Simulation summary

| Crystal | Symmetry | Case | Functional | Remark | Result |
|---|---|---|---|---|---|
| Al₄Ca | I4/mmm, No. 139 | Al monovacancy, multiplicity 4, site-symmetry group -4m2 | PBEsol + dilute-defect thermodynamics with r2SCAN vibrations | the same calculation in r2SCAN missed its lab check on diffusion in compounds | log10 of the equilibrium concentration per lattice site at 400 °C (stoichiometric crystal) -4.3; log10 of the equilibrium concentration per lattice site at 400 °C (0.2 at.% excess Al) -4.7; log10 of the equilibrium concentration per lattice site at 400 °C (0.2 at.% excess Ca) -2.1 |
| InGaZnO₄ (amorphous, quench rate = 270 K/ps) | - | In atom (bonded to 6 O; 3.83 Å from the defect) at an O vacancy holding one H (charge +1; as H on metal; the missing O was bonded to 1 In, 1 Ga and 2 Zn; nearest metals Ga at 1.9 Å, Zn at 2.0 Å, In at 2.1 Å, Zn at 2.6 Å and Ga at 3.5 Å) | HSE06 on r2SCAN geometries | such values missed their lab check, which had only other elements; a learned potential made the glass | quadrupole coupling C_Q of ¹¹⁵In -233 MHz |